| Compound | Symmetry | Case | Theory | Remark | Result |
|---|---|---|---|---|---|
| AlIn₄GaP₄As₂ | Cm, monoclinic | - | DFT-PBEsol | - | cell volume per atom 24.5 Å^3/atom |
| BiTeS | C2/m, monoclinic | - | DFT (r2SCAN) | doubtful: the k-mesh, or the interpolation on it, may be too coarse | computed band gap E_g 0.00 eV |
| Cr₂ZrS₄ | - | thin film exposing the (001) face, thickness ≈ 11 Å, indices referred to the ordered cell, O substituted for the outermost S | hybrid DFT (HSE06) | - | computed band gap E_g 0.00 eV |
| CsCl-type iron monoaluminide | - | niobium-for-aluminum substitution (NbAl), substituted fraction x = 1/16 | SevenNet-l3i5 (machine-learned potential) | - | substitutional energy 0.19 eV |
| Ta₂WMoC₄ | P3m1, trigonal | hafnium-for-tantalum substitution (HfTa) (site 1 of 2), substituted fraction x = 1/8 | r²SCAN+SOC | - | mean density of states in a window of roughly ±0.4 eV centred on E_F 0.470 states/eV per atom |
| InSbSe2 | R-3m | (10-10) surface, 12.0 Å film | hybrid DFT (HSE06) | - | electron affinity χ 4.13 eV |
| NiAu₅In₄ | C2/m, monoclinic | - | DFT-PBEsol | - | computed band gap E_g 0.00 eV |
| Nb₂MoAl₁₂ | Cm, monoclinic | - | SevenNet-l3i5 (machine-learned potential) | - | cell volume per atom 16.6 Å^3/atom |